DFT results

We ran r2SCAN meta-GGA on ZrTaGe2Sb2 (P4mm, tetragonal) and found that its number of 4p electrons per germanium atom in filled states is 2.7, its centroid of the occupied Ge 4p PDOS (EF = 0) is -3.69 eV, its number of 5s electrons per antimony atom in filled states is 1.6, its centroid of the occupied Sb 5s PDOS (EF = 0) is -9.63 eV, its number of 5p electrons per antimony atom in filled states is 3.4 and its centroid of the occupied Sb 5p PDOS (EF = 0) is -3.27 eV.
When MgTaPt2 (Pmm2, orthorhombic) is calculated with r2SCAN meta-GGA, the number of 5d electrons per tantalum atom in filled states is 4.0, the centroid of the occupied Ta 5d PDOS (EF = 0) is -2.95 eV, the number of 5d electrons per platinum atom in filled states is 9.0 and the centroid of the occupied Pt 5d PDOS (EF = 0) is -3.87 eV.
When Nd3Os (Pnma, orthorhombic) is calculated with r2SCAN meta-GGA, the number of 5d electrons per neodymium atom in filled states is 2.2, the centroid of the occupied Nd 5d PDOS (EF = 0) is -1.64 eV, the number of 5d electrons per osmium atom in filled states is 7.2 and the centroid of the occupied Os 5d PDOS (EF = 0) is -2.00 eV.
We ran r2SCAN meta-GGA on V6CoPd (Pm-3) and found that its number of 3d electrons per vanadium atom in filled states is 4.0, its centroid of the occupied V 3d PDOS (EF = 0) is -1.81 eV, its number of 3d electrons per cobalt atom in filled states is 7.8, its centroid of the occupied Co 3d PDOS (EF = 0) is -2.40 eV, its number of 4d electrons per palladium atom in filled states is 9.0 and its centroid of the occupied Pd 4d PDOS (EF = 0) is -4.86 eV.